First-principles data

At the PET-MAD-S 1.6 (machine-learned potential) level, Ga2YN3 in P-3m1 shows a bulk elastic modulus of 210 GPa.
According to r2SCAN, GaP has a bulk elastic modulus of 90 GPa. As measured, it has a bulk modulus of 89 GPa (cubic).